DFT results

At the r2SCAN meta-GGA level, Hf3S (space group Cmcm, No. 63) shows a DOS at the Fermi level of 0.60 per eV per atom.
According to r2SCAN meta-GGA, YPdGa5 (space group P4/mmm, No. 123) has a DOS at the Fermi level of 0.34 per eV per atom.
According to r2SCAN meta-GGA, Pd4Bi3 (space group I4/mmm) has a DOS at the Fermi level of 0.28 per eV per atom.
According to r2SCAN meta-GGA, V2Rh3Ir3 (space group Pmmm, No. 47) has a DOS at the Fermi level of 0.46 per eV per atom.
According to r2SCAN meta-GGA, SrPd2GaSb (space group P4/nmm, No. 129) has a DOS at the Fermi level of 0.59 per eV per atom.
At the r2SCAN meta-GGA level, ScPd8Sb2 (space group C2/m, No. 12) shows a DOS at the Fermi level of 0.36 per eV per atom.
At the r2SCAN meta-GGA level, Pd2Si3 (space group P63/mmc) shows a DOS at the Fermi level of 0.24 per eV per atom.
According to r2SCAN meta-GGA, YCuAg (space group P21/c) has a DOS at the Fermi level of 0.64 per eV per atom.
At the r2SCAN meta-GGA level, BaMg2AgZn (space group I4mm, No. 107) shows a DOS at the Fermi level of 0.69 per eV per atom.
At the r2SCAN meta-GGA level, Pd2MnIn (space group P4/mmm, No. 123) shows a DOS at the Fermi level of 0.37 per eV per atom.
At the r2SCAN meta-GGA level, IrCu6Zn10 (space group P-31m, No. 162) shows a DOS at the Fermi level of 0.31 per eV per atom.
At the r2SCAN meta-GGA level, CoGaGe2 (space group Cmcm, No. 63) shows a DOS at the Fermi level of 0.32 per eV per atom.
According to r2SCAN meta-GGA, SrRhCuGe2 (space group I-4m2, No. 119) has a DOS at the Fermi level of 0.58 per eV per atom.
According to r2SCAN+rVV10, Zr2PTe2 (space group R-3m, No. 166) has a DOS at the Fermi level of 0.34 per eV per atom.
According to r2SCAN meta-GGA, TiCrAlC (space group P-3m1, No. 164) has a DOS at the Fermi level of 0.40 per eV per atom.
At the r2SCAN meta-GGA level, Y3PtO (space group Cmcm, No. 63) shows a DOS at the Fermi level of 0.67 per eV per atom.
According to r2SCAN meta-GGA, MoMnPt2 (space group P4/mmm, No. 123) has a DOS at the Fermi level of 0.38 per eV per atom.
According to r2SCAN meta-GGA, K2Na3Pb (space group R-3m) has a DOS at the Fermi level of 0.39 per eV per atom.
At the r2SCAN meta-GGA level, V6FeCo (space group Pm-3) shows a DOS at the Fermi level of 0.66 per eV per atom.
At the r2SCAN meta-GGA level, LaCo6Si4 (space group P-6m2, No. 187) shows a DOS at the Fermi level of 0.39 per eV per atom.
According to r2SCAN meta-GGA, FePd5Cu6 (space group Immm, No. 71) has a DOS at the Fermi level of 0.50 per eV per atom.
At the r2SCAN+rVV10 level, PtSn5Se4 (space group I4/mmm, No. 139) shows a DOS at the Fermi level of 0.24 per eV per atom.
According to r2SCAN+rVV10, HgAuUTe3 (space group Cmcm, No. 63) has a DOS at the Fermi level of 0.31 per eV per atom.
According to r2SCAN meta-GGA, La5NiAu2 (space group Pbam) has a DOS at the Fermi level of 1.18 per eV per atom.